Simulation summary

Ga₂Al₂N₃Sb (space group Cm, No. 8) was studied in PET-OMAD-S (machine-learned potential), where its energy of formation equals -0.43 eV/atom.
Within DFT-r2SCAN, HgZnSe2 (space group Cm) (Cm order with 54% unlike pairs) (remark: doubtful: it includes the strain energy of another functional's geometry) is found to have an energy relative to the Cm order with 58% unlike pairs of 10.87 meV/atom.
Within N12, ordered Mg₀.₁₂₅Hg₀.₈₇₅S₀.₅Se₀.₅ (space group P3m1, No. 156) ((11-20)-plane biaxial strain: +2.4%) is found to have a computed band gap of 0.00 eV.
Ta11Mo (space group Immm) was studied in DFT (LDA), where its density of states within about 0.4 eV of the Fermi level equals 1.236 states/eV per atom.